Simulation summary

| formula | case | functional | remark | solute segregation energy, referenced to a substitutional site in bulk Mo (negative values favour segregation) [eV] |
|---|---|---|---|---|
| Ag at the bcc Mo Σ11 (113)[1-10] symmetric tilt boundary | Mo substitutional site, 1.1 Å off the boundary plane, 1 solute/0.99 nm² | r²SCAN | this method missed its lab check | -0.56 |